{"formula": "Cl replacing Si at the (101) twin boundary in C54-phase TiSi₂", "case": "replacing Si at 2.1 Å from the GB plane, one solute per 0.80 nm² of boundary, axes chosen so that a < b < c", "xc": "DFT (r2SCAN)", "remark": "not checked against measurements", "segregation energy from substitutional solution in the TiSi₂ bulk (negative when the solute is bound) [eV]": 0.44}